Simulation summary

r2SCAN+U predicts that a random solid solution of LuNi<sub>0.5</sub>Co<sub>0.5</sub>O<sub>3</sub> (Pnma) has a mean nearest neighbour distances (Ni–O) of 1.96 Å and a mean nearest neighbour distances (Co–O) of 1.94 Å.
HSE06 hybrid DFT predicts that a Ga<sub>Si</sub>-Mn<sub>i</sub> pair in c-Si has a binding energy (positive if they attract) (Fermi level at the valence band's top) of 1.13 eV, a binding energy (positive if they attract) (Fermi level at mid-gap) of 0.97 eV, a binding energy (positive if they attract) (Fermi level at the conduction band's bottom) of 0.47 eV and a binding energy (positive if they attract) (between neutral defects) of 1.61 eV.